DFT results

Mg4CdSe5 (P3m1, No. 156)
functional: AMSET without the carriers' screening of phonons (r²SCAN's bands fitted to HSE06's, with spin-orbit coupling)
mobility of electrons at 900 K by AMSET: 23 cm²/(V s)
peak power factor with electrons at 900 K by AMSET: 2.0 μW/(cm K²)
Seebeck coefficient with 10¹⁹ electrons per cm³ at 900 K by AMSET: -232 μV/K
peak figure of merit with electrons at 900 K for an assumed lattice: 0.16
mobility of electrons at 900 K by AMSET along the second-best axis: 34 cm²/(V s)
rate at which polar phonons scatter electrons in the pure crystal at 900 K: 228.8 per ps

ZrSnSe4 (P-3m1, No. 164), temperature: 900, bands: hse06, carriers: electrons, doping: 19
functional: AMSET without the carriers' screening of phonons (r²SCAN's bands fitted to HSE06's, with spin-orbit coupling)
mobility of electrons at 900 K by AMSET: 11 cm²/(V s)
mobility of electrons at 900 K by AMSET along the second-best axis: 15 cm²/(V s)
share of polar phonons in the pure crystal's scattering of electrons at 900 K: 97 %
rate at which polar phonons scatter electrons in the pure crystal at 900 K: 309.6 per ps
mobility with 10¹⁹ electrons per cm³ at 900 K by AMSET: 11 cm²/(V s)
conductivity with 10¹⁹ electrons per cm³ at 900 K by AMSET: 17 S/cm

Y6WO12 (R-3, No. 148)
functional: AMSET without the carriers' screening of phonons (r²SCAN's bands fitted to HSE06's, with spin-orbit coupling)
mobility of electrons at 900 K by AMSET: 0.0 cm²/(V s)
peak power factor with electrons at 900 K by AMSET: 0.2 μW/(cm K²)
Seebeck coefficient with 10¹⁹ electrons per cm³ at 900 K by AMSET: -618 μV/K
peak figure of merit with electrons at 900 K for an assumed lattice: 0.02
mobility of electrons at 900 K by AMSET along the second-best axis: 0.0 cm²/(V s)
rate at which polar phonons scatter electrons in the pure crystal at 900 K: 311.4 per ps

Mg2GeSiP4 (I-4, No. 82)
functional: AMSET without the carriers' screening of phonons (r²SCAN's bands fitted to HSE06's, with spin-orbit coupling)
mobility of electrons at 900 K by AMSET: 39 cm²/(V s)
peak power factor with electrons at 900 K by AMSET: 22.5 μW/(cm K²)
Seebeck coefficient with 10¹⁹ electrons per cm³ at 900 K by AMSET: -401 μV/K
peak figure of merit with electrons at 900 K for an assumed lattice: 1.09
mobility of electrons at 900 K by AMSET along the second-best axis: 35 cm²/(V s)
rate at which polar phonons scatter electrons in the pure crystal at 900 K: 79.5 per ps